We ran DFT (PBEsol) on SrLuO4 (space group Cm) and found that its crystal density is 6.487 g/cm³, its avg. NN distance r_NN is 1.909 angstrom, its b lattice parameter is 3.736 angstrom, its cell parameter along the c axis is 6.666 angstrom, its ∠(a, c) of the conventional cell is 95.38 deg and its average distance from the Lu site to its 8 nearest neighbors is 2.396 angstrom.
When Al3B2As5 (space group Imm2) is calculated with PET-OMat-S (machine-learned potential), the cell volume per atom is 19 Å^3/atom.